First-principles data

With r2SCAN+rVV10, we obtain for a polar o-phase (Pca21) ZrO2 (011) film with 8 layers of metal ions and vacuum on both sides (polar c axis, coverage of 3 HCl per 38 Å² on each face) (remark: not checked against measurements; includes the effect of the field from its faces' net charge; it may have no barrier to the lower form; rough, as the bare film leaves this phase; only metastable) a ΔE_ads per HCl vs. the bare slab (exothermic if negative) of -1.232 eV.
With r2SCAN on r2SCAN+rVV10 geometries, we obtain for a freestanding (001)-oriented tetragonal HfO2 (P42/nmc) thin film with a thickness of 6 cation layers (H2O adsorbed on both surfaces at 4 per 25 Å² each, indexed to lattice parameters 3.6, 3.6 and 5.2 Å) (remark: the same calculation in r2SCAN+rVV10 missed its lab check; the film left that phase as it relaxed, and what it became depends on the search) a ΔE_ads per H2O vs. the bare slab (exothermic if negative) of -1.110 eV.
With LDA on r2SCAN+rVV10 geometries, we obtain for a polar o-phase (Pca21) Hf0.5Zr0.5O2 (011) film with 8 layers of metal ions and vacuum on both sides (spontaneous polarization along c, Hf/Zr/Hf/Zr plane sequence, top and bottom surfaces each with 1 HF added per 37 Å²) (remark: not checked against measurements; includes the effect of the field from its faces' net charge; it may have no barrier to the lower form; rough, as the bare film leaves this phase; only metastable) a ΔE_ads per HF vs. the bare slab (exothermic if negative) of -1.831 eV.
With LDA on r2SCAN+rVV10 geometries, we obtain for free-standing wz-ZnO(0001) (bulk space group P6_3mc, thickness of 4 cation layers) (2×2 cell, with 1 × (O²⁻ added on the positive face and O²⁻ taken off on the negative face) per 36 Å² cell) (remark: not checked against measurements; rough, as the bare film leaves this phase) a surface charge-pair formation energy E_f with respect to the clean film (per pair, negative when favoured) of 2.357 eV.
With one-shot HSE06 on r2SCAN+rVV10 orbitals and geometries, we obtain for free-standing wz-AlN(0001) (bulk space group P6_3mc, thickness of 3 cation layers) (3 each of F⁻ and H⁺ adsorbed on the positive and negative surfaces, respectively, per 2×2 cell of 33 Å²) (remark: not checked against measurements; rough, as the bare film leaves this phase) a HF uptake energy of the bare film, normalised to the number of charge pairs placed on its faces (negative if favourable) of -2.555 eV.
Calculations on free-standing wz-GaN(0001) (bulk space group P6_3mc, thickness of 3 cation layers) (2×2 cell, with 1 × (N³⁻ added on the positive face and N³⁻ taken off on the negative face) per 35 Å² cell) with PBEsol on r2SCAN+rVV10 geometries (remark: not checked against measurements; unsure, as the film's gap is nearly or fully closed in r2SCAN+rVV10; rough, as the bare film leaves this phase) yield a surface charge-pair formation energy E_f with respect to the clean film (per pair, negative when favoured) of 3.626 eV.